DFT results

Compound & Space group & System & Method & Remark & Result \\
\hline
YMoN₃ & No. 63 & - & HSE06 & - & formation energy from the elements -0.92 eV/atom \\
Ni₅Sn & No. 65 & - & SevenNet-l3i5 (machine-learned potential) & - & formation energy from the elements -0.12 eV/atom \\
W2RuNi & Pmm2 & +2% uniaxial strain along [001], other dimensions held & AM05 & doubtful: the average over energy may be far from the value at the Fermi level itself, and can even change the other way & near-Fermi-level density of states (DOS, window half-width ≈ 0.2 eV) 0.934 states/eV per atom \\
tellurium(VI) oxide & No. 167 & under 6 GPa & PET-OMAD-S (machine-learned potential) & - & bulk elastic modulus 124 GPa \\
Mg5S4Te & I-4m2 & +2.25% biaxial strain in the (001) plane, other dimensions held & LDA & - & theoretical electronic band gap 1.47 eV \\
Li₂LaBiSe₄ & No. 10 & - & r2SCAN & - & hole eff. mass (directional harmonic avg.) 0.363 m₀ \\
Rb₄OSe & No. 123 & - & HSE06 & - & theoretical electronic band gap 2.13 eV \\
In₃Al₂P₄N & No. 160 & - & GFN1-xTB (tight binding) & - & volume per atom 22.9 Å^3/atom \\
VRh₇ & No. 225 & - & rev-vdW-DF2 & - & near-Fermi-level density of states (DOS, window half-width ≈ 0.2 eV) 0.998 states/eV per atom \\
Mg₄Bi₂O & No. 139 & - & PBEsol & - & volume per atom 20.2 Å^3/atom \\
Mg5CdZn4Sn2 & I4/mmm & +1.6% biaxial strain in the (001) plane & PET-OMat-S (machine-learned potential) & - & volume per atom 20.4 Å^3/atom \\
In₂S₂Te & No. 109 & - & PBEsol & without LO-TO splitting & highest Γ-point phonon frequency 335 1/cm \\